DFT results

With transition-state theory on HSE06-D3(BJ)//r2SCAN+rVV10, we obtain for the reaction N-H* + Ru(acac)3 → N-Ru(acac)2* + Hacac (Ru(acac)3 = tris(acetylacetonato)ruthenium) on a-Si3N4 slab terminated by NH2 (4.3 nm⁻²) and NH (4.3 nm⁻²) (in-plane cell area 2.33 nm², pressure of the gas 10 Pa) (remark: r2SCAN+rVV10 missed its lab check on sticking probabilities; its edge-sharing tetrahedra may be unusually reactive; one patch of a glass that a learned potential made; the slab has a lower form) an Arrhenius activation energy at 250 °C, relative to the adsorbed state of 1.65 eV, a common logarithm of the forward reaction rate coefficient (per second, from the adsorbed state) at 250 °C of -3.2, a log10 of the backward rate constant (s⁻¹) at 250 °C of 7.9 and a log10 of the reaction probability per impingement at T = 250 °C of -11.9. With transition-state theory on optB88-vdW//r2SCAN+rVV10, we obtain for the reaction ZrCl4 → ZrCl3* + Cl* at a full inhibitor layer of (dimethylamino)trimethylsilane (bound by SiMe3(NMe2) → SiC5H14N* + ½ H2; 2.0 per nm²) on W(110) (clean surface) (in-plane cell area 1.48 nm², pressure of the gas 10 Pa) (remark: not checked against measurements; a higher saddle may lie on the way; an unconfirmed saddle; the inhibitors move aside, over an unknown barrier; with estimated vibrations) an Arrhenius activation energy at 250 °C, relative to the adsorbed state of 0.27 eV, a common logarithm of the forward reaction rate coefficient (per second, from the adsorbed state) at 250 °C of 10.5, a log10 of the backward rate constant (s⁻¹) at 250 °C of 5.2 and a log10(r_fwd / s⁻¹) per site at 250 °C, reverse reaction neglected of 4.2.